Calculated properties

Formula  Space group  Method  Result
AgScSnS3  Pnma  r²SCAN  electric field gradient (EFG) V_zz at silver nuclei -7.83 ×10²¹ V/m²; η of the EFG at Ag 0.37; electric field gradient (EFG) V_zz at scandium nuclei 0.89 ×10²¹ V/m²; η of the EFG at Sc 0.76; Sc quadrupolar coupling constant C_Q (absolute value) 4.74 MHz; frequency of the uppermost Sc NQR line 0.953 MHz
C₂₀H₁₂ClNO₄S  P1̄  r2SCAN+rVV10  electric field gradient (EFG) V_zz at nitrogen nuclei -6.53 ×10²¹ V/m²; η of the EFG at N 0.18; N quadrupolar coupling constant C_Q (absolute value) 3.23 MHz; frequency of the uppermost N NQR line 2.57 MHz; electric field gradient (EFG) V_zz at sulfur nuclei -19.5 ×10²¹ V/m²; η of the EFG at S 0.95
La5InTe8  I-4  r2SCAN+rVV10  electric field gradient (EFG) V_zz at indium nuclei 4.10 ×10²¹ V/m²; η of the EFG at In 0.00; In quadrupolar coupling constant C_Q (absolute value) 76.5 MHz; frequency of the uppermost In NQR line 12.8 MHz
BaUZrS₆  P3̄1c  r2SCAN+rVV10  electric field gradient (EFG) V_zz at zirconium nuclei -3.81 ×10²¹ V/m²; η of the EFG at Zr 0.00; Zr quadrupolar coupling constant C_Q (absolute value) 16.2 MHz; frequency of the uppermost Zr NQR line 4.87 MHz; electric field gradient (EFG) V_zz at sulfur nuclei 1.58 ×10²¹ V/m²; η of the EFG at S 0.59
TiTaCo₂  P4/mmm  r²SCAN  electric field gradient (EFG) V_zz at titanium nuclei -1.09 ×10²¹ V/m²; η of the EFG at Ti 0.00; Ti quadrupolar coupling constant C_Q (absolute value) 6.51 MHz; frequency of the uppermost Ti NQR line 1.40 MHz; electric field gradient (EFG) V_zz at tantalum nuclei 5.02 ×10²¹ V/m²; η of the EFG at Ta 0.00
Bi₉Sb  Cm  r2SCAN+rVV10  electric field gradient (EFG) V_zz at antimony nuclei -6.57 ×10²¹ V/m²; η of the EFG at Sb 0.53; Sb quadrupolar coupling constant C_Q (absolute value) 86.2 MHz; frequency of the uppermost Sb NQR line 24.6 MHz
Ru₂TiAl  P4/mmm  r²SCAN  electric field gradient (EFG) V_zz at ruthenium nuclei -2.21 ×10²¹ V/m²; η of the EFG at Ru 0.00; Ru quadrupolar coupling constant C_Q (absolute value) 24.5 MHz; frequency of the uppermost Ru NQR line 7.36 MHz; electric field gradient (EFG) V_zz at titanium nuclei 0.23 ×10²¹ V/m²; η of the EFG at Ti 0.00
TbGa₃  P6₃/mmc  r²SCAN  electric field gradient (EFG) V_zz at gallium nuclei -0.70 ×10²¹ V/m²; η of the EFG at Ga 0.85; Ga quadrupolar coupling constant C_Q (absolute value) 2.90 MHz; frequency of the uppermost Ga NQR line 1.61 MHz
SrAu₂P₄  Fddd  r²SCAN  electric field gradient (EFG) V_zz at strontium nuclei -4.21 ×10²¹ V/m²; η of the EFG at Sr 0.18; Sr quadrupolar coupling constant C_Q (absolute value) 31.1 MHz; frequency of the uppermost Sr NQR line 5.17 MHz; electric field gradient (EFG) V_zz at phosphorus nuclei -7.68 ×10²¹ V/m²; η of the EFG at P 0.67
HfBi  P2₁3  r²SCAN  electric field gradient (EFG) V_zz at hafnium nuclei 8.15 ×10²¹ V/m²; η of the EFG at Hf 0.00; Hf quadrupolar coupling constant C_Q (absolute value) 664 MHz; frequency of the uppermost Hf NQR line 142 MHz; electric field gradient (EFG) V_zz at bismuth nuclei -13.7 ×10²¹ V/m²; η of the EFG at Bi 0.00
C₁₃H₁₃ClN₄O₇  P1̄  r2SCAN+rVV10  electric field gradient (EFG) V_zz at chlorine nuclei 1.38 ×10²¹ V/m²; η of the EFG at Cl 0.84; Cl quadrupolar coupling constant C_Q (absolute value) 2.73 MHz; frequency of the uppermost Cl NQR line 1.52 MHz
YZn₂In₂  I4/mmm  r²SCAN  electric field gradient (EFG) V_zz at yttrium nuclei 3.96 ×10²¹ V/m²; η of the EFG at Y 0.00; electric field gradient (EFG) V_zz at zinc nuclei -2.38 ×10²¹ V/m²; η of the EFG at Zn 0.00; Zn quadrupolar coupling constant C_Q (absolute value) 7.02 MHz; frequency of the uppermost Zn NQR line 2.11 MHz